formula	system	theory	remark	result
α-cristobalite SiO2(101) with 4.9 single silanols per nm²	reaction O-SiH2(NEt2)* + OH → O-SiH(NEt2)(OH)* + H (ligand's substitution by a radical; following O-H* + SiH2(NEt2)2 → O-SiH2(NEt2)* + HNEt2; the grafted Si is bonded to one O of the surface), 1.63 nm² cell	RPBE//r2SCAN+rVV10	not checked against measurements; an electron probably moves on adsorption; the surface has already gained unpaired spins	adsorption energy before reaction (negative if bound) -1.85 eV
otherwise chlorine-terminated Si(001)-2×1 surface	reaction GeH3SiH3(g) → GeH3* + SiH3* (dissociative adsorption) at the two atoms of one dimer (bare Si and bare Si), 2.36 nm² surface cell	r2SCAN+rVV10	not checked against measurements	adsorption energy before reaction (negative if bound) -0.79 eV; reaction energy (from the separated reactants to the product) -2.66 eV
Ge(110), with one H on each top Ge atom	etch step Br2(g) → Br (held as an anion, near the surface but with no covalent bond to it) + Br (on the site's own Ge and its neighbour Ge), with the surface's Ge-Ge parted (the first reaction of Br2 near the Ge-Ge back bond of (*Ge)(*GeH)2GeBr), 1.36 nm² cell	HSE06-D3(BJ)//r2SCAN+rVV10	not checked against measurements	adsorption energy before reaction (negative if bound) -0.42 eV; reaction energy (from the separated reactants to the product) 0.23 eV